RPBE on r²SCAN geometries predicts that Ir_Ti in a-TiB2 (averaged over sites) (remark: not checked against measurements; a learned potential made the glass; some hops differ from the host atom's; sites were chosen for an easy hop of the host's atom) has a binding energy to a neighbouring Ti vacancy (positive if they attract) of 0.06 eV and an activation energy of the vacancy hop relative to Ti's own (barrier difference less binding) of -0.43 eV.
PBEsol on r²SCAN geometries predicts that Sn_Ti in a-Ti42Si8N50 (averaged over sites) (remark: not checked against measurements; a learned potential made the glass; some hops differ from the host atom's; sites were chosen for an easy hop of the host's atom) has a binding energy to a neighbouring Ti vacancy (positive if they attract) of 0.56 eV.
PBEsol on r²SCAN geometries gives Rh_Ti in a-Ti35Al15N50 (averaged over sites) (remark: not checked against measurements; a learned potential made the glass; only 1 site gave a value; sites were chosen for an easy hop of the host's atom) a binding energy to a neighbouring Ti vacancy (positive if they attract) of -0.64 eV and an activation energy of the vacancy hop relative to Ti's own (barrier difference less binding) of 0.78 eV.
RPBE on r²SCAN geometries gives Al on Ti's site in amorphous Ti42C17N41 (mean over sites) (remark: not checked against measurements; a learned potential made the glass; sites were chosen for an easy hop of the host's atom) a binding energy to a neighbouring Ti vacancy (positive if they attract) of 0.06 eV, a barrier to hop into a neighbouring Ti vacancy of 0.81 eV and an activation energy of the vacancy hop relative to Ti's own (barrier difference less binding) of -0.75 eV.
r2SCAN predicts that Ir_Ti in a-Ti42C17N41 (averaged over sites) (remark: not checked against measurements; a learned potential made the glass; some hops differ from the host atom's; sites were chosen for an easy hop of the host's atom) has a binding energy to a neighbouring Ti vacancy (positive if they attract) of -0.18 eV and an activation energy of the vacancy hop relative to Ti's own (barrier difference less binding) of -0.10 eV.
r2SCAN predicts that V on Ti's site in amorphous Ti42C17N41 (mean over sites) (remark: not checked against measurements; a learned potential made the glass; sites were chosen for an easy hop of the host's atom) has a binding energy to a neighbouring Ti vacancy (positive if they attract) of 0.08 eV, a barrier to hop into a neighbouring Ti vacancy of 1.53 eV and an activation energy of the vacancy hop relative to Ti's own (barrier difference less binding) of 0.05 eV.
RPBE on r²SCAN geometries gives Al_Ti in a-Ti35Al15N50 (averaged over sites) (remark: not checked against measurements; a learned potential made the glass; sites were chosen for an easy hop of the host's atom) a binding energy to a neighbouring Ti vacancy (positive if they attract) of 0.07 eV.
RPBE on r²SCAN geometries predicts that Au_Ti in a-Ti42Si8N50 (averaged over sites) (remark: not checked against measurements; a learned potential made the glass; some hops differ from the host atom's; some hops don't start from their lowest state; sites were chosen for an easy hop of the host's atom) has a binding energy to a neighbouring Ti vacancy (positive if they attract) of 0.29 eV.
r2SCAN gives P_Ti in a-TiN (averaged over sites) (remark: not checked against measurements; a learned potential made the glass; some hops differ from the host atom's; only 2 sites gave a value; sites were chosen for an easy hop of the host's atom) a binding energy to a neighbouring Ti vacancy (positive if they attract) of 0.50 eV and an activation energy of the vacancy hop relative to Ti's own (barrier difference less binding) of -0.15 eV.
RPBE on r²SCAN geometries predicts that Ag_Ti in a-TiN (averaged over sites) (remark: not checked against measurements; a learned potential made the glass; some hops differ from the host atom's; sites were chosen for an easy hop of the host's atom) has a binding energy to a neighbouring Ti vacancy (positive if they attract) of -0.09 eV.
RPBE on r²SCAN geometries gives Al_Ti in a-TiB2 (averaged over sites) (remark: not checked against measurements; a learned potential made the glass; sites were chosen for an easy hop of the host's atom) a binding energy to a neighbouring Ti vacancy (positive if they attract) of 0.11 eV.
r2SCAN predicts that Ir_Ti in a-Ti35Al15N50 (averaged over sites) (remark: not checked against measurements; a learned potential made the glass; some hops don't start from their lowest state; some hops differ from the host atom's; sites were chosen for an easy hop of the host's atom) has a binding energy to a neighbouring Ti vacancy (positive if they attract) of 0.09 eV and an activation energy of the vacancy hop relative to Ti's own (barrier difference less binding) of -0.03 eV.